Formula, Functional, Remark, Minimum activation energy for surface diffusion by hopping [eV]
a single Pt adatom on Rh(111) under 3% of biaxial tension, r²SCAN+rVV10, not checked against measurements; the slab's magnetism may be an artefact, 0.172
a single Co adatom on Cu(111) with Mn in a quarter of its top layer, GGA-PBEsol, not checked against measurements; a lower route may have been missed; the added element's arrangement is assumed, 0.201
single Pb adatom on the Ir(111) surface, GGA-PBEsol, the same calculation in r2SCAN+rVV10 missed its lab check on barriers, 0.086
a single Rh adatom on Pt(111), GGA-PBEsol, the same calculation in r2SCAN+rVV10 missed its lab check on barriers, 0.247